We ran HSE06 hybrid DFT on the copper–yttrium complex (Cu_i–Y_Hf) in m-HfO2 (charge +1, spin 1/2, about C1 symmetry, nucleus: Hf with 7 O at 2.05 to 2.20 Å and 1 Cu at 2.55 Å, 2.55 Å from the atom with the most spin) (remark: hardly checked against measurements for such a metal; the isotropic part lacks core polarization) and found that its isotropic ¹⁷⁷Hf hyperfine coupling a is -5.50 MHz and its axial ¹⁷⁷Hf hyperfine coupling b (A∥ = a + 2b) is -0.31 MHz.